DFT results

According to PBEsol on HSE06 geometries, the carbon–carbon complex (CO–CO) in ordered Hf0.5Zr0.5O2 (Pc) (polar orthorhombic phase, Hf and Zr in alternate (001) planes, charge +1, spin 1/2, on the O site with 2 Hf and 2 Zr at a mean 2.19 Å and the O site with 2 Hf and 2 Zr at a mean 2.19 Å, about C1 symmetry, nucleus: Zr with 5 O at 2.04 to 2.25 Å and 2 C at 2.24 to 2.27 Å, 2.24 Å from the atom with the most spin) (remark: not checked against measurements; this charge is never the stable one; the sign means little, as η is near 1) has an e²qQ/h (⁹¹Zr) of 32.9 MHz.
According to HSE, the nitrogen–chlorine complex (NO–ClO) in m-ZrO2 (charge +3, spin 1/2, on the O site with 3 Zr at a mean 2.09 Å and the O site with 3 Zr at a mean 2.09 Å, about C1 symmetry, nucleus: Zr with 7 O at 2.07 to 2.29 Å, 3.02 Å from the atom with the most spin) has an e²qQ/h (⁹¹Zr) of -41.2 MHz, an electric field gradient asymmetry parameter of 0.10, a spin-up minus spin-down electron count in the atom's Voronoi cell of 0.006 electrons, a l = 0 projected spin population in the atom's PAW sphere of 0.002 electrons, a p-orbital spin population in the atom's PAW sphere of 0.001 electrons and an atomic d spin population ρd (PAW sphere) of 0.003 electrons.